Simulation summary

With CCSD(T)//ωB97X-D3(BJ), we obtain for the gas-phase dissociative electron attachment e⁻ + ZnMe(NEtMe) → Zn(NEtMe)⁻ + CH3 (remark: not checked against measurements) a 0 K thermochemical threshold energy of 1.97 eV.